Calculated properties

transition-state theory with Eckart tunneling on r2SCAN-D4//ωB97X-D3(BJ) predicts that the gas-phase oxidative addition Rh(Me-amd)(CO)2 + SiH2Cl2 → RhH(Me-amd)(SiHCl2)(CO)2 (Me-amd: N,N'-dimethylacetamidinate) (remark: the same calculation in ωB97M-V missed its lab check on rates; may be far slower at low pressure) has a log₁₀[k$_{∞}$(100 °C)/(cm³ molec⁻¹ s⁻¹)] of -19.8, a log₁₀[k$_{∞}$(200 °C)/(cm³ molec⁻¹ s⁻¹)] of -18.9, a log₁₀[k$_{∞}$(300 °C)/(cm³ molec⁻¹ s⁻¹)] of -18.3 and a log₁₀[k$_{∞}$(400 °C)/(cm³ molec⁻¹ s⁻¹)] of -17.9. rev-vdW-DF2 gives outward diffusion of F at the Ru/Si-terminated CsCl-type RuSi(110) surface (the most weakly bound atom of an adsorbed layer of 9.6 F atoms/nm² (7 per cell), with the others left on the surface, from its most stable site up to 2.15 Å deep to that on the surface) (remark: not checked against measurements; a host atom moved far off its site; metastable, as a structure with a displaced host atom lies over 1 eV lower; the saddle leads to a state with a displaced host atom; not the effective barrier, as the route passes a lower minimum that would trap the atom) a saddle-point energy relative to the initial site, ZPE not included of 0.18 eV. PBE0-D3(BJ)//ωB97X-D3(BJ) gives the pre-reactive complex for the protonolysis reaction Ti(OH)I$_{3}$ + H$_{2}$O → Ti(OH)$_{2}$I$_{2}$ + HI in the gas phase (S = 0) (remark: not checked against measurements; a structure keeps a stray imaginary mode) a ΔH_298 with respect to the isolated reactants of -37.1 kJ mol⁻¹. PBEsol gives wurtzite ZnO doped with Ge (4.17% of cation sites), charge-compensated by cation vacancies (4.17% of cation sites) (zero stress, single Zn$_{44}$Ge$_{2}$O$_{48}$ SQS, homogeneous polarization switching via the nonpolar h-BN-like phase) (remark: not checked against measurements) an energy barrier to polarisation reversal, ΔE$_{b}$ of 91.0 meV per formula unit, a relative energy of the reversed state (initial state = 0, dopants not redistributed) of 0.0 meV per formula unit and a c-axis spontaneous polarization, half the polarization change on switching of 84.8 μC/cm². r2SCAN predicts that a Ga vacancy with added 3 H near the interface of Al2O3 on GaN(0001) (0.8 Å into the GaN from interface 1, the Ga face, (0001), of GaN against Al2O3) (remark: one site in one model; the defect moves or rebonds away from this site; includes a wider rearrangement of the stack; not checked against measurements) has an energy required to remove 3 H as free atoms, with the charge staying at +3 of 10.07 eV, an energy required to remove 3 H as free atoms, with the charge staying at +2 of 10.08 eV, an energy required to remove 3 H as free atoms, with the charge staying at +1 of 12.83 eV and an energy to remove 3 H atoms to the free-atom limit, Fermi level at the top of the GaN valence band of 10.63 eV. PBEsol gives the band of the Sn-H stretch of SnH bonded to three Si (one mode per cell) at the reacting site after the step GeH4(g) → GeH3* + H* (at the two atoms of one dimer (bare Si and bare Sn)) on bare silicon (001) surface with a 2×1 reconstruction (lateral cell size 2.4 nm²) (remark: not checked against measurements; the product may have lower forms) an integrated IR absorption intensity per cell, polarised along the surface normal of 28 km/mol. RPBE ΔSCF on r2SCAN+rVV10 geometries gives a Br atom (in Br2Si; bonded to Si, and to Ir of the surface) of reacted SiBr4 (split into Br2Si (on Ir and O) and 2 × Br (on Ir)) on Ir(111), with a quarter layer of O in fcc hollows (2×2) (coverage 0.98 per nm²) (remark: its lab check passed, but had no case like this; other products may be lower) a Br 3d5/2 BE (vs. E$_{F}$, one-point calibration to experiment) of 69.00 eV. r2SCAN gives a Si dangling bond (backed by two Si and one O) with added O near the interface of HfO2/SiO2 on Si(001) (interface 1 (SiO$_{2}$ on the upper Si(001) face), 0.6 Å into the Si) (remark: one site in one model; the site was built around H, so may be tight; a lower structure may be missing; the passivant also bonds to other atoms; not checked against measurements) an oxygen binding energy (positive when bound, relative to the free atom) for a charge-conserving reaction at q = -1 of 6.97 eV and a binding energy referenced to a single O atom in vacuum (n-type limit with E$_{F}$ at the Si CBM, positive for exothermic binding) of 6.66 eV. rev-vdW-DF2 predicts that a 4-atom Mg cluster on bare GaN(10-10) (lowest form found, unreacted with the surface) (remark: the same calculation in r2SCAN+rVV10 missed its lab check) has an excess energy per atom relative to the bulk metal of -0.23 eV, a per-atom atomisation energy of the adsorbed cluster into gas-phase atoms, leaving the clean slab of 1.60 eV and an energy required to break up into separate 2- and 2-atom clusters on the surface of 0.36 eV. LDA + Kubo-Greenwood on PBEsol geometries gives randomly placed Sn atoms on Al sites in Al (Fm-3m) (12.0 per 100 lattice sites, atoms at rest, averaged over directions) a residual electrical resistivity of 3.5 uOhm cm and a concentration-normalised residual resistivity of the defects of 0.29 μΩ cm per % of sites. binary-encounter-Bethe (BEB) theory on G0W0 levels//ωB97X-D3(BJ) predicts that gaseous ZnCl(NiPr2) (name: chloro(diisopropylamido)zinc) (remark: not checked against measurements) has a peak position of the electron-impact ionization cross section of 76 eV. DD-RSH-CAM predicts that the Be$_{La}$ defect in hexagonal La$_{2}$O$_{3}$ (P$\bar{3}$m1) has a Be–O nearest-neighbour bond length for charge +3 of 1.61 Å, a distance of the Be atom from the lattice site, charge +3 of 0.99 Å, a Be–O nearest-neighbour bond length for charge +2 of 1.61 Å, a distance of the Be atom from the lattice site, charge +2 of 1.00 Å, a Be–O nearest-neighbour bond length for charge +1 of 1.58 Å and a distance of the Be atom from the lattice site, charge +1 of 1.09 Å. CCSD(T)//ωB97X-D3(BJ) predicts that the gas-phase dissociative electron attachment e⁻ + Y(tBu)Cl2 → Y(tBu)Cl + Cl⁻ (remark: not checked against measurements) has a minimum energy thermochemically required for the reaction at 0 K of 1.87 eV. transition-state theory with Eckart tunneling on r2SCAN-D4//ωB97X-D3(BJ) gives the gas-phase protolysis GeCl4 + HBr → GeBrCl3 + HCl (remark: the same calculation in ωB97M-V missed its lab check on rates) a log₁₀[k$_{∞}$(100 °C)/(cm³ molec⁻¹ s⁻¹)] of -28.9, a log₁₀[k$_{∞}$(200 °C)/(cm³ molec⁻¹ s⁻¹)] of -25.5, a log₁₀[k$_{∞}$(300 °C)/(cm³ molec⁻¹ s⁻¹)] of -23.2 and a log₁₀[k$_{∞}$(400 °C)/(cm³ molec⁻¹ s⁻¹)] of -21.6. r2SCAN on r2SCAN+rVV10 geometries gives a C atom (in C5HF6O2; bonded to 3 F and C; one of 2 alike) of reacted hexafluoroacetylacetone (enol) (split into C5HF6O2 (on Hf) and H (on O)) on hydroxylated monoclinic HfO$_{2}$($\bar{1}$11) slab carrying 2.3 terminal OH groups, 2.3 bridging OH groups and 2.3 H$_{2}$O molecules per square nanometer of surface (adsorbed at an areal density of 0.76/nm²) (remark: other products may be lower) an initial-state Bader charge of C (no core hole) of 1.83 e, a final-state Bader charge of C, including the core-hole charge of 0.89 e, an extra electrons in the adsorbate's Bader volumes with the core hole relative to the ground state (overestimate of charge transfer) of 0.10 and a peak-to-peak variation of the initial-state carbon 1s shift among like atoms of 0.22 eV. HSE06 gives Si$_{Hf}$–W$_{Hf}$ in HfZrO$_{4}$ (Pc) (polar orthorhombic phase, Hf and Zr in alternate (001) planes, charge 0, spin 1, about C1 symmetry, nucleus: Zr with 7 O at 2.11 to 2.30 Å, 3.36 Å from the atom with the most spin) (remark: hardly checked against measurements for such a metal; the isotropic part is numerically unsure by about 3 MHz; the isotropic part lacks core polarization) a zirconium-91 principal hyperfine coupling (smallest in magnitude) of -4.75 MHz, an intermediate-magnitude principal value of the ⁹¹Zr hyperfine tensor of -5.52 MHz and an A(⁹¹Zr) principal value (largest in magnitude) of -6.64 MHz.